The reaction [C4H9O3P]H* + MoCl5 → [C4H9O3P]MoCl4* + HCl at a full inhibitor layer of butylphosphonic acid (bound by BuPO3H2 + OH* → PC4H10O3* + H2O; 0.7 per nm²) on methylated amorphous SiO2 as a model for SiOCH, with 2.8 Si–CH3 nm⁻² and 1.4 OH nm⁻² (surface cell area 1.45 nm²) was studied in rev-vdW-DF2//r2SCAN+rVV10 (remark: not checked against measurements; a chelated product may be lower; one patch of a glass that a learned potential made; the slab may have a lower form), where its final-state energy with products adsorbed, relative to reactants at infinite separation equals -0.52 eV and its E(separated products) − E(separated reactants) equals -0.01 eV.
Within HSE06-D3(BJ)//r2SCAN+rVV10, the reaction SiH2Cl* → SiH2* + Cl* (decomposition of an adsorbed fragment; the group's Cl moves to a surface Si atom that is three or more bonds from its site, and its Si atom bonds to a surface Si atom that is bonded to its site) at two neighbouring rebonded atoms at a step's foot (Si-SiH2Cl and Si-Cl) on otherwise clean, 2×1-reconstructed (001) face of silicon with rebonded steps of type SB (4.73 nm² supercell) (remark: not checked against measurements; a bare dimer is flat rather than buckled in some state; the steps were kept buckled, though a level form with spins is lower in some methods) is found to have a reaction energy ΔE of -0.58 eV.
Within RPBE//rev-vdW-DF2, cyclo[C(CH(CH3)2)CH(O)CHC(CH3)CHCH]_ad → cyclo[C(CH(CH3)2)CH(O)CHC(CH2)CHCH]_ad + H_ad on the (0001) surface of Ru (remark: not checked against measurements) is found to have a ΔE_rxn (species adsorbed separately) of -0.54 eV.
Within optB88-vdW//rev-vdW-DF2, the reaction Al(Me-amd)* → Al* + Me-amd* on Ir(111) (Me-amd: N,N'-dimethylacetamidinate) (remark: this method puts whole depositions too far uphill) is found to have a ΔE_rxn (species adsorbed separately) of 0.51 eV.
the reaction Mo(N(CH3)2)4* + O* → Mo(CH3NCH2)(N(CH3)2)3* + OH* on Mo(111) was studied in r2SCAN+rVV10//rev-vdW-DF2 (remark: this method puts whole depositions too far uphill), where its ΔE_rxn (species adsorbed separately) equals -0.58 eV.
Within optB88-vdW//rev-vdW-DF2, the reaction TiCl4* + Si* → TiCl3* + SiCl* on Si/Ti-terminated C54-TiSi2(131) (axes a < b < c) (remark: this method puts whole depositions too far uphill) is found to have a ΔE_rxn (species adsorbed separately) of -0.05 eV.
the reaction CF3C(O)CC(CF3)O* → CC(CF3)O* + CF3CO* on Rh(111) was studied in r2SCAN+rVV10//rev-vdW-DF2 (remark: not checked against measurements; the slab's lower magnetic state isn't used), where its ΔE_rxn (species adsorbed separately) equals -0.39 eV.
the reaction Ti(CH2)(CH3)* → Ti(CH3)* + CH2* on N/Ti-terminated TiN(100) was studied in RPBE//rev-vdW-DF2 (remark: this method puts whole depositions too far uphill), where its ΔE_rxn (species adsorbed separately) equals 2.07 eV.
Within r2SCAN+rVV10//rev-vdW-DF2, the surface reaction CHNH* → CNH* + H* on the Al-terminated γ-TiAl(110) surface (remark: not checked against measurements; the slab's lower magnetic state isn't used) is found to have a ΔE_rxn (species adsorbed separately) of -0.39 eV.
Within optB88-vdW//rev-vdW-DF2, the Al(CH2CHCH2)(C2H5)* fragmentation step giving Al(C2H5)* + CH2CHCH2* on a RhAl(110) slab with an Al/Rh mixed termination (remark: this method puts whole depositions too far uphill; a bond is so stretched that an adsorbate may be little more than its pieces) is found to have a ΔE_rxn (species adsorbed separately) of -0.36 eV.
The reaction Hf(NMe2)4 → HfC8H24N4(H)* (in which the surface's O-H bond parts, with what it took from the surface in brackets; Hf(NMe2)4 = tetrakis(dimethylamido)hafnium) at a full inhibitor layer of butanethiol (bound by BuSH + OH* → C4H9S* + H2O; 3.3 per nm²) on a-HfO2 with an OH site density of 6.7 sites/nm² (surface cell area 1.19 nm²) was studied in optB88-vdW//r2SCAN+rVV10 (remark: not checked against measurements; one patch of a glass that a learned potential made), where its final-state energy with products adsorbed, relative to reactants at infinite separation equals -1.86 eV.
Within r2SCAN+rVV10//rev-vdW-DF2, the reaction NbHCp2* → NbCp2* + H* on Si-terminated NbSi2(10-12) (remark: this method puts whole depositions too far uphill) is found to have a ΔE_rxn (species adsorbed separately) of -0.23 eV.
The reaction [C11H19O2]* + MoO2Cl2 → Cl* + [C11H19O2]MoO2Cl* at a full inhibitor layer of 2,2,6,6-tetramethyl-3,5-heptanedione (enol) (bound by Hthd + OH* → C11H19O2* + H2O; 1.8 per nm²), less one molecule per cell, on a-Al2O3 with an OH site density of 7.2 sites/nm² (surface cell area 1.11 nm²) was studied in HSE06-D3(BJ)//r2SCAN+rVV10 (remark: not checked against measurements; in the adsorbed product the ligand only bridges to the surface; one patch of a glass that a learned potential made; the slab has a lower form), where its final-state energy with products adsorbed, relative to reactants at infinite separation equals -1.12 eV.